First-principles data

gallium mononitride, Fe at the Ga position complexed with Ca at the Ga position, charge -1, spin 5/2, about Cs symmetry, nucleus: Ca with 4 N at 2.22 to 2.24 Å, part of the defect, 3.17 Å from the atom with the most spin by DD-PBE0 on HSE06 geometries => eQV_zz/h for ⁴³Ca -0.47 MHz, Voronoi atomic spin population ρ 0.013 electrons
alpha-Al2O3 in R-3c, Ca on Al's site next to a vacancy of O, charge 0, spin 1/2, about C1 symmetry, nucleus: Ca with 5 O at 2.09 to 2.44 Å, part of the defect, 3.03 Å from the atom with the most spin by r²SCAN on HSE06 geometries => eQV_zz/h for ⁴³Ca -4.65 MHz, Voronoi atomic spin population ρ 0.185 electrons
aluminium nitride, Ca at the Al position complexed with C at the N position, charge -1, spin 1/2, about C3v symmetry, nucleus: Ca with 3 N at 2.19 to 2.20 Å and 1 C at 2.25 Å, part of the defect, 2.25 Å from the atom with the most spin by r²SCAN on HSE06 geometries => eQV_zz/h for ⁴³Ca -3.85 MHz, Voronoi atomic spin population ρ 0.087 electrons
beta-Ga2O3 in C2/m, Ca on Ga's site next to interstitial H, charge +1, spin 1/2, on the Ga site with 6 O at a mean 2.00 Å, about C1 symmetry, nucleus: Ca with 6 O at 2.14 to 2.31 Å, part of the defect, 2.31 Å from the atom with the most spin by DD-PBE0 on HSE06 geometries => eQV_zz/h for ⁴³Ca 4.26 MHz, Voronoi atomic spin population ρ -0.001 electrons